DFT-HSE06 predicts that polar o-phase ZrO2 with Ce on 6.25% of cation sites, the dopants occupying neighbouring cation planes one after another, perpendicular to the Pca2_1 c axis (σ = 0, Zr30Ce2O64 simulation cell, monodomain, direction 1 = longest axis, direction 3 = +P defined from the fluorite structure) (remark: not checked against measurements) has a piezoelectric constant d33 of -1.8 pm/V, a piezoelectric constant d31 of -4.4 pm/V, a piezoelectric constant d32 of -2.6 pm/V, a piezoelectric constant d15 of -3.8 pm/V, a piezoelectric constant d24 of 7.5 pm/V and a piezoelectric constant d33,f of a clamped film (along c) of -3.82 pm/V.

DFT-HSE06 gives (B, Y)-codoped w-AlN with B on 16.7% and Y on 16.7% of cation sites (σ = 0, monodomain, single SQS configuration, Al32B8Y8N48) (remark: the same calculation in r2SCAN+rVV10 missed its lab check) a piezoelectric constant d33 of 10.1 pm/V, a piezoelectric constant d31 of -4.4 pm/V, a piezoelectric constant d15 of -3.7 pm/V and a piezoelectric constant d33,f of a clamped film (along c) of 6.55 pm/V.

DFT-HSE06 gives ZrO2 (polar orthorhombic, No. 29) doped with La on 12.5% of cation sites and F on 6.25% of anion sites (fully relaxed, one Zr28La4O60F4 special quasirandom structure (SQS), single-domain, x_1 along the long axis and x_3 along P, with P referenced to fluorite) (remark: not checked against measurements) a piezoelectric constant d33 of -1.3 pm/V, a piezoelectric constant d31 of -7.4 pm/V, a piezoelectric constant d32 of -1.6 pm/V, a piezoelectric constant d15 of -6.1 pm/V, a piezoelectric constant d24 of 6.7 pm/V and a piezoelectric constant d33,f of a clamped film (along c) of -3.69 pm/V.

DFT-HSE06 predicts that wurtzite Al0.75Sc0.25N with hafnium substituted on 12.5% of cation sites and a compensating cation-vacancy concentration of 4.17% of cation sites (σ = 0, monodomain, single SQS configuration, Al28Sc12Hf6N48) (remark: the same calculation in r2SCAN+rVV10 missed its lab check) has a piezoelectric constant d33 of 29.2 pm/V, a piezoelectric constant d31 of -9.6 pm/V, a piezoelectric constant d15 of -1.3 pm/V and a piezoelectric constant d33,f of a clamped film (along c) of 16.44 pm/V.

DFT-HSE06 predicts that polar orthorhombic (Pca21) HfO2 with La on 6.25% of the cation sites, compensating vacancies on 1.56% of the O sites and uncompensated vacancies on 3.12% of the O sites (stress-free, one quasi-random Hf30La2O61 cell, single domain, axis 1 the long one and 3 along the polarization as counted from fluorite) (remark: not checked against measurements) has a piezoelectric constant d33 of -2.4 pm/V, a piezoelectric constant d31 of -4.0 pm/V, a piezoelectric constant d32 of -1.6 pm/V, a piezoelectric constant d15 of -3.9 pm/V, a piezoelectric constant d24 of 5.4 pm/V and a piezoelectric constant d33,f of a clamped film (along c) of -4.01 pm/V.

r2SCAN+rVV10 gives ZrO2 (polar orthorhombic Pca2₁) doped with Sc on 12.5% of the cation sublattice and charge-balanced by vacancies on 3.12% of O sites (fully relaxed, one Zr28Sc4O62 special quasirandom structure (SQS), single-domain, x_1 along the long axis and x_3 along P, with P referenced to fluorite) (remark: not checked against measurements; the polar phase is strongly distorted; functionals disagree widely) a piezoelectric constant d33 of 0.8 pm/V and a piezoelectric constant d33,f of a clamped film (along c) of 0.30 pm/V.

r2SCAN+rVV10 gives polar orthorhombic (Pca21) Hf0.5Zr0.5O2 with S on 6.25% of the anion sites (fully relaxed, one Hf16Zr16O60S4 special quasirandom structure (SQS), single-domain, x_1 along the long axis and x_3 along P, with P referenced to fluorite) (remark: not checked against measurements) a piezoelectric constant d33 of -4.8 pm/V, a piezoelectric constant d31 of -0.4 pm/V, a piezoelectric constant d32 of -2.6 pm/V, a piezoelectric constant d15 of -1.0 pm/V, a piezoelectric constant d24 of 13.4 pm/V and a piezoelectric constant d33,f of a clamped film (along c) of -5.94 pm/V.

DFT-HSE06 gives polar orthorhombic (Pca21) HfO2 with Y on 3.12% of the cation sites, Sc on 3.12% of the cation sites and compensating vacancies on 1.56% of the O sites (stress-free, one quasi-random Hf30YScO63 cell, single domain, axis 1 the long one and 3 along the polarization as counted from fluorite) (remark: not checked against measurements) a piezoelectric constant d33 of -1.5 pm/V, a piezoelectric constant d31 of -3.5 pm/V, a piezoelectric constant d32 of -1.4 pm/V, a piezoelectric constant d15 of -3.2 pm/V, a piezoelectric constant d24 of 5.8 pm/V and a piezoelectric constant d33,f of a clamped film (along c) of -2.85 pm/V.

DFT-HSE06 predicts that polar orthorhombic (Pca21) Hf0.75Zr0.25O2 with Al on 12.5% of the cation sites and compensating vacancies on 3.12% of the O sites (stress-free, one quasi-random Hf21Zr7Al4O62 cell, single domain, axis 1 the long one and 3 along the polarization as counted from fluorite) (remark: not checked against measurements; uncertain, as one strain is very soft) has a piezoelectric constant d33 of -8.4 pm/V, a piezoelectric constant d31 of -13.2 pm/V, a piezoelectric constant d32 of 3.1 pm/V, a piezoelectric constant d15 of -4.5 pm/V and a piezoelectric constant d24 of 2.9 pm/V.

DFT-HSE06 predicts that (Zn, Hf)-codoped w-AlN with Zn on 8.33% and Hf on 8.33% of cation sites (σ = 0, monodomain, single SQS configuration, Al40Zn4Hf4N48) (remark: the same calculation in r2SCAN+rVV10 missed its lab check) has a piezoelectric constant d33 of 7.8 pm/V, a piezoelectric constant d31 of -3.1 pm/V, a piezoelectric constant d15 of -2.9 pm/V and a piezoelectric constant d33,f of a clamped film (along c) of 5.53 pm/V.

r2SCAN+rVV10 gives Ga0.75Sc0.25N (wurtzite), Y content 2.08% of cation sites (σ = 0, monodomain, single SQS configuration, Ga35Sc12YN48) (remark: this method missed its lab check) a piezoelectric constant d33 of 9.9 pm/V, a piezoelectric constant d31 of -4.0 pm/V, a piezoelectric constant d15 of -3.7 pm/V and a piezoelectric constant d33,f of a clamped film (along c) of 6.18 pm/V.

DFT-HSE06 gives Sc/Ta co-substituted Pca2₁ ZrO2 (Sc on 12.5% of cation sites, Ta on 12.5% of cation sites) (fully relaxed, one Zr24Sc4Ta4O64 special quasirandom structure (SQS), single-domain, x_1 along the long axis and x_3 along P, with P referenced to fluorite) (remark: not checked against measurements) a piezoelectric constant d33 of -1.8 pm/V, a piezoelectric constant d31 of -6.9 pm/V, a piezoelectric constant d32 of -2.2 pm/V, a piezoelectric constant d15 of -5.7 pm/V, a piezoelectric constant d24 of 6.7 pm/V and a piezoelectric constant d33,f of a clamped film (along c) of -3.92 pm/V.

DFT-HSE06 gives Hf0.5Zr0.5O2 (polar orthorhombic Pca2₁) doped with Bi on 12.5% of the cation sublattice and charge-balanced by vacancies on 3.12% of O sites (fully relaxed, one Hf14Zr14Bi4O62 special quasirandom structure (SQS), single-domain, x_1 along the long axis and x_3 along P, with P referenced to fluorite) (remark: not checked against measurements) a piezoelectric constant d33 of -2.5 pm/V, a piezoelectric constant d31 of -7.7 pm/V, a piezoelectric constant d32 of -2.0 pm/V, a piezoelectric constant d15 of -10.4 pm/V, a piezoelectric constant d24 of 6.2 pm/V and a piezoelectric constant d33,f of a clamped film (along c) of -4.79 pm/V.

DFT-r2SCAN predicts that indium-doped wurtzite AlN, 8.33% of cation sites, column-ordered along the c direction (fully relaxed Al44In4N48 supercell, single-domain) (remark: the same calculation in r2SCAN+rVV10 missed its lab check) has a piezoelectric constant d33 of 4.9 pm/V, a piezoelectric constant d31 of -2.1 pm/V, a piezoelectric constant d15 of -2.8 pm/V and a piezoelectric constant d33,f of a clamped film (along c) of 3.71 pm/V.

DFT-HSE06 predicts that Hf0.5Zr0.5O2 (polar orthorhombic Pca2₁) doped with In on 18.8% of the cation sublattice and charge-balanced by vacancies on 4.69% of O sites (fully relaxed, one Hf13Zr13In6O61 special quasirandom structure (SQS), single-domain, x_1 along the long axis and x_3 along P, with P referenced to fluorite) (remark: not checked against measurements; the polar phase is strongly distorted; a more distorted form of the stress-free polar phase is lower) has a piezoelectric constant d33 of -0.3 pm/V, a piezoelectric constant d31 of -1.5 pm/V, a piezoelectric constant d32 of -1.9 pm/V, a piezoelectric constant d15 of -1.5 pm/V, a piezoelectric constant d24 of 5.4 pm/V and a piezoelectric constant d33,f of a clamped film (along c) of -1.43 pm/V.

DFT-r2SCAN gives the polar Pca2₁ phase of Hf0.5Zr0.5O2 with 3.12 cat.% Ce (fully relaxed, one Zr16Hf15CeO64 special quasirandom structure (SQS), single-domain, x_1 along the long axis and x_3 along P, with P referenced to fluorite) (remark: not checked against measurements) a piezoelectric constant d33 of -1.9 pm/V, a piezoelectric constant d31 of -3.7 pm/V, a piezoelectric constant d32 of -2.3 pm/V, a piezoelectric constant d15 of -3.3 pm/V, a piezoelectric constant d24 of 7.6 pm/V and a piezoelectric constant d33,f of a clamped film (along c) of -3.68 pm/V.

DFT (LDA) predicts that (Zn, W)-codoped w-GaN with Zn on 6.25% and W on 2.08% of cation sites (σ = 0, monodomain, single SQS configuration, Ga44Zn3WN48) (remark: the same calculation in r2SCAN+rVV10 missed its lab check) has a piezoelectric constant d33 of 3.0 pm/V, a piezoelectric constant d31 of -1.6 pm/V, a piezoelectric constant d15 of -3.3 pm/V and a piezoelectric constant d33,f of a clamped film (along c) of 2.18 pm/V.

DFT-PBEsol gives Hf0.5Zr0.5O2 (polar orthorhombic Pca2₁) doped with Al on 12.5% of the cation sublattice and charge-balanced by vacancies on 3.12% of O sites (fully relaxed, one Hf14Zr14Al4O62 special quasirandom structure (SQS), single-domain, x_1 along the long axis and x_3 along P, with P referenced to fluorite) (remark: not checked against measurements; a more distorted form of the stress-free polar phase is lower; uncertain, as one strain is very soft; linear only in small strains) a piezoelectric constant d33 of -7.6 pm/V, a piezoelectric constant d31 of -0.4 pm/V, a piezoelectric constant d32 of -1.3 pm/V, a piezoelectric constant d15 of -30.5 pm/V and a piezoelectric constant d24 of 0.3 pm/V.

DFT-PBEsol gives wurtzite Al0.75Sc0.25N with 8.33% Hf on the cation sublattice and 8.33% C on the anion sublattice (σ = 0, monodomain, single SQS configuration, Al32Sc12Hf4C4N44) (remark: the same calculation in r2SCAN+rVV10 missed its lab check) a piezoelectric constant d33 of 25.6 pm/V, a piezoelectric constant d31 of -9.2 pm/V, a piezoelectric constant d15 of -2.2 pm/V and a piezoelectric constant d33,f of a clamped film (along c) of 13.82 pm/V.

DFT-HSE06 predicts that wurtzite ZnO with titanium substituted on 2.08% of cation sites and a compensating cation-vacancy concentration of 2.08% of cation sites (σ = 0, monodomain, single SQS configuration, Zn46TiO48) (remark: the same calculation in r2SCAN+rVV10 missed its lab check) has a piezoelectric constant d33 of 10.4 pm/V, a piezoelectric constant d31 of -5.1 pm/V, a piezoelectric constant d15 of -10.1 pm/V and a piezoelectric constant d33,f of a clamped film (along c) of 5.59 pm/V.

r2SCAN+rVV10 gives wurtzite Al0.67Sc0.33N with Gd on 2.08% of the cation sites (stress-free, one quasi-random Al31Sc16GdN48 cell, single domain) (remark: this method missed its lab check) a piezoelectric constant d33 of 23.5 pm/V, a piezoelectric constant d31 of -8.5 pm/V, a piezoelectric constant d15 of -2.6 pm/V and a piezoelectric constant d33,f of a clamped film (along c) of 12.36 pm/V.

DFT-PBEsol gives (Mg, Zr)-codoped w-AlN with Mg on 12.5% and Zr on 12.5% of cation sites (σ = 0, monodomain, single SQS configuration, Al36Mg6Zr6N48) (remark: the same calculation in r2SCAN+rVV10 missed its lab check) a piezoelectric constant d33 of 18.7 pm/V, a piezoelectric constant d31 of -6.7 pm/V, a piezoelectric constant d15 of -3.1 pm/V and a piezoelectric constant d33,f of a clamped film (along c) of 11.58 pm/V.

r2SCAN+rVV10 predicts that wurtzite AlN with Ca on 4.17% of the cation sites and Ti on 4.17% of the cation sites (stress-free, one quasi-random Al44Ca2Ti2N48 cell, single domain) (remark: this method missed its lab check) has a piezoelectric constant d33 of 6.6 pm/V, a piezoelectric constant d31 of -2.6 pm/V, a piezoelectric constant d15 of -2.8 pm/V and a piezoelectric constant d33,f of a clamped film (along c) of 4.84 pm/V.

r2SCAN+rVV10 gives polar orthorhombic (Pca21) HfO2 with Al on 12.5% of the cation sites and compensating vacancies on 3.12% of the O sites, with the dopants filling adjacent cation planes in turn, normal to the polar phase's c axis (stress-free, Hf28Al4O62 cell, single domain, axis 1 the long one and 3 along the polarization as counted from fluorite) (remark: not checked against measurements; uncertain, as one strain is very soft) a piezoelectric constant d33 of -1.7 pm/V, a piezoelectric constant d31 of -5.8 pm/V, a piezoelectric constant d32 of -0.9 pm/V, a piezoelectric constant d15 of -7.4 pm/V and a piezoelectric constant d24 of 14.4 pm/V.

DFT-HSE06 gives (B, Gd)-codoped w-AlN with B on 4.17% and Gd on 4.17% of cation sites (σ = 0, monodomain, single SQS configuration, Al44B2Gd2N48) (remark: the same calculation in r2SCAN+rVV10 missed its lab check) a piezoelectric constant d33 of 5.7 pm/V, a piezoelectric constant d31 of -2.4 pm/V, a piezoelectric constant d15 of -2.9 pm/V and a piezoelectric constant d33,f of a clamped film (along c) of 4.19 pm/V.

DFT (LDA) predicts that wurtzite GaN with B on 4.17% of the cation sites (stress-free, one quasi-random Ga46B2N48 cell, single domain) (remark: the same calculation in r2SCAN+rVV10 missed its lab check) has a piezoelectric constant d33 of 2.5 pm/V, a piezoelectric constant d31 of -1.4 pm/V, a piezoelectric constant d15 of -3.0 pm/V and a piezoelectric constant d33,f of a clamped film (along c) of 1.85 pm/V.

DFT (LDA) predicts that wurtzite AlN with Mg on 2.08% of the cation sites and O on 2.08% of the anion sites (stress-free, one quasi-random Al47MgN47O cell, single domain) (remark: the same calculation in r2SCAN+rVV10 missed its lab check) has a piezoelectric constant d33 of 6.2 pm/V, a piezoelectric constant d31 of -2.6 pm/V, a piezoelectric constant d15 of -3.2 pm/V and a piezoelectric constant d33,f of a clamped film (along c) of 4.62 pm/V.

r2SCAN+rVV10 predicts that wurtzite AlN with 4.17% Mg on the cation sublattice and 4.17% O on the anion sublattice (σ = 0, monodomain, single SQS configuration, Al46Mg2N46O2) (remark: this method missed its lab check) has a piezoelectric constant d33 of 5.6 pm/V, a piezoelectric constant d31 of -2.3 pm/V, a piezoelectric constant d15 of -2.7 pm/V and a piezoelectric constant d33,f of a clamped film (along c) of 4.27 pm/V.

DFT-PBEsol predicts that ZrO2 (polar orthorhombic Pca2₁) doped with Yb on 6.25% of the cation sublattice and charge-balanced by vacancies on 1.56% of O sites (fully relaxed, one Zr30Yb2O63 special quasirandom structure (SQS), single-domain, x_1 along the long axis and x_3 along P, with P referenced to fluorite) (remark: not checked against measurements) has a piezoelectric constant d33 of -2.2 pm/V, a piezoelectric constant d31 of -1.2 pm/V, a piezoelectric constant d32 of -3.2 pm/V, a piezoelectric constant d15 of -2.4 pm/V, a piezoelectric constant d24 of 9.9 pm/V and a piezoelectric constant d33,f of a clamped film (along c) of -3.74 pm/V.

DFT-HSE06 predicts that (Ca, Hf)-codoped w-GaN with Ca on 4.17% and Hf on 4.17% of cation sites (σ = 0, monodomain, single SQS configuration, Ga44Ca2Hf2N48) (remark: the same calculation in r2SCAN+rVV10 missed its lab check) has a piezoelectric constant d33 of 4.0 pm/V, a piezoelectric constant d31 of -1.8 pm/V, a piezoelectric constant d15 of -3.2 pm/V and a piezoelectric constant d33,f of a clamped film (along c) of 2.85 pm/V.

DFT-PBEsol gives the polar Pca2₁ phase of Hf0.5Zr0.5O2 with 25 cat.% Ce (fully relaxed, one Hf12Zr12Ce8O64 special quasirandom structure (SQS), single-domain, x_1 along the long axis and x_3 along P, with P referenced to fluorite) (remark: not checked against measurements; functionals disagree widely) a piezoelectric constant d33 of -1.8 pm/V and a piezoelectric constant d33,f of a clamped film (along c) of -2.29 pm/V.

r2SCAN+rVV10 gives (In, Gd)-codoped w-AlN with In on 16.7% and Gd on 16.7% of cation sites (σ = 0, monodomain, single SQS configuration, Al32In8Gd8N48) (remark: this method missed its lab check) a piezoelectric constant d33 of 8.4 pm/V, a piezoelectric constant d31 of -3.8 pm/V, a piezoelectric constant d15 of -5.4 pm/V and a piezoelectric constant d33,f of a clamped film (along c) of 5.38 pm/V.